Simulation summary

formula  space group  case  method  remark  result
Ta2Nb2Cr3  P3m1  -  LDA  doubtful: it includes the strain energy of another functional's geometry  excess enthalpy over a mechanical mixture of P6/mmm Ta4Cr3 and P6/mmm Nb4Cr3 -0.101 meV per atom
AgSbSeS2  Cm  -  r²SCAN  -  ΔEf -0.1 eV per atom
ordered In0.2Ga0.8P0.8As0.2  Cm  (010) surface, 7.9 Å film  PBEsol  -  ionization potential 5.3 eV
demicheleite-(I) (bismuth thioiodide)  Pnma  neutral interstitial S, 24-atom cell  r2SCAN+D3(BJ)  -  maximum host-atom displacement Δr_max 0.718 Å